Computed values

Within r2SCAN, the Σ51 (772)[1-10] symmetric tilt grain boundary in bcc W is found to have a shortest W-W distance of 2.48 Å.

The ligand transfer F* + AlCl(CH3)2 → Cl* + AlF(CH3)2, which hands Cl to a top Al atom (originally bonded to 3 O and 3 F) on fluorinated alpha-Al₂O₃(0001), 15.3 F/nm² (1.37 nm² surface cell) was studied in transition-state theory on rev-vdW-DF2//r²SCAN+rVV10 (remark: r2SCAN+rVV10 missed its lab check on barriers; a surface atom is also pulled from its site; the products lie above the transition state), where its log10 of the rate of crossing the barrier in s⁻¹ (from the gas at 1 Torr, per free site, 150 °C) equals -12.1, its log10 of the rate of crossing the barrier in s⁻¹ (from the gas at 1 Torr, per free site, 250 °C) equals -9.7, its log10 of the rate of crossing the barrier in s⁻¹ (from the gas at 1 Torr, per free site, 350 °C) equals -8.0, its log10 of the rate constant of crossing the barrier in s⁻¹ (from the adsorbed state, 150 °C) equals -3.6, its log10 of the rate constant of crossing the barrier in s⁻¹ (from the adsorbed state, 250 °C) equals -0.5 and its log10 of the rate constant of crossing the barrier in s⁻¹ (from the adsorbed state, 350 °C) equals 1.5.

Within a collision-limit estimate on r²SCAN-D4//PBE0-D3(BJ), the gas-phase reaction AlH3(NEtMe2) → AlH2(NEtMe2) + H (remark: not checked against measurements) is found to have a log10 of an upper bound on the high-pressure rate constant in s⁻¹ (200 °C) of -22.0, a log10 of an upper bound on the high-pressure rate constant in s⁻¹ (300 °C) of -15.2 and a log10 of an upper bound on the high-pressure rate constant in s⁻¹ (400 °C) of -10.4.

Within ωB97M-V//ωB97X-D3(BJ), gaseous SiBr (name: bromosilylidyne radical) is found to have a Si 3p share of the extra electron's orbital in the relaxed anion of 91 %, a Br 4p share of the extra electron's orbital in the relaxed anion of 8 % and a root-mean-square radius of the extra electron's orbital in the relaxed anion of 2.0 Å.

Within r2SCAN, the gallium-carbon pair (Ga(Si)–C(Si)) in low quartz (silicon(IV) oxide) (charge -1, C1 symmetry, local vibrational mode: the 4th highest of 5, in a phonon gap) is found to have an angle of the motion from the c axis (for the defect's C) of 81 degrees.

The reaction O-[C4H12NSi]* + Ru(EtCp)2 → O-Ru(EtCp)* + [C4H12NSi]EtCp (Ru(EtCp)2 = bis(ethylcyclopentadienyl)ruthenium) at a full inhibitor layer of bis(dimethylamino)dimethylsilane (bound by SiMe2(NMe2)2 + H* → SiC4H12N* + C2H7N; 1.4 per nm²) on Cu2O(100) with 5.6 bridging OH per nm² (a model of copper's native oxide) (1.43 nm² cell) was studied in HSE06-D3(BJ)//r²SCAN+rVV10 (remark: not checked against measurements; from a constrained structure, not a true saddle), where its transition-state energy (relative to the separated reactants) equals 3.97 eV and its activation barrier (from the adsorbed state) equals 4.90 eV.

An O atom (bonded to 3 In and 1 Ga; 3.76 Å from the defect) at an O vacancy holding two H (charge 0; as two H on metals; the missing O was bonded to 3 In and 1 Zn; nearest metals In at 2.1 Å, In at 2.2 Å, Zn at 2.3 Å, In at 3.1 Å and In at 3.2 Å) in amorphous mixed oxide of indium, gallium and zinc in the atomic proportions 10:1:1 was studied in HSE06 on r²SCAN geometries (remark: such values missed their lab check; a learned potential made the glass), where its quadrupole coupling C_Q of ¹⁷O equals -3.34 MHz.

Within r2SCAN, gold (space group Fm3̄m) (under (001)[110] shear, all other stress components relaxed) (remark: past the first instability in r2SCAN) is found to have a stiffness of the softest long-wavelength acoustic wave (at 10.5% shear strain) of -3.7 GPa.